formula & case & functional & remark & result \\
\hline
vacuum-separated ZrO$_2$ (100) slab containing 6 cation planes and constructed from the antipolar orthorhombic structure (space group Pbca) & Miller indices referred to a 10.1 × 5.3 × 5.1 Å cell, 2 HCl adsorbed per 27 Å² surface cell on each side & HSE06 on r2SCAN+rVV10 geometries & this method missed its lab check; sensitive to the arrangement of H; the k-mesh can miss a band edge & ionisation energy I from bulk E$_v$ (mean of top and bottom faces) 9.66 eV \\
molecule of CH$_4$O$_3$S in an aqueous environment & singlet, protonated at sulfuryl O; ligand, in any protonation state: methanesulfonate & ωB97M-V/SMD//B3LYP-D4 with no outer waters & - & net atomic charge of the most negative donor atom from IAO population analysis -0.98 e; charge of the most positive hydrogen atom in the intrinsic atomic orbital basis 0.446 e \\